An In atom (bonded to 5 O; to 6 O without the defect; 3.91 Å from the defect) at interstitial H (charge -1; as a hydroxyl; nearest metals Zn at 2.4 Å, Zn at 2.5 Å, In at 2.5 Å, Zn at 2.5 Å and In at 2.9 Å) in amorphous In-Ga-Zn oxide (In:Ga:Zn = 5:1:6) was studied in r2SCAN meta-GGA (remark: not checked against measurements; a learned potential made the glass; metals trap two of the electrons, and in HSE06 such forms are almost never as stable as charge +1; includes a lasting rearrangement of the glass; without the cell's charged background, about 0.2 eV higher per unit of positive charge; with the core hole its sign may differ), where its initial-state indium 1s core-electron binding energy minus its mean value in the film without defects equals 0.23 eV and its defect-induced initial-state shift in the In 1s binding energy of the same atom equals -0.23 eV.
An In atom (bonded to 6 O; 2.75 Å from the defect) at an O vacancy (charge 0; the missing O was bonded to 3 In and 1 Ga; nearest metals Ga at 1.7 Å, In at 2.0 Å, In at 2.5 Å, In at 2.7 Å and In at 3.2 Å) in amorphous ternary oxide containing indium and gallium in a mole ratio of 1 to 1 was studied in r2SCAN meta-GGA (remark: not checked against measurements; a learned potential made the glass; it may ionize in a larger cell; with the core hole its sign may differ), where its initial-state indium 1s core-electron binding energy minus its mean value in the film without defects equals -0.22 eV and its defect-induced initial-state shift in the In 1s binding energy of the same atom equals -0.02 eV.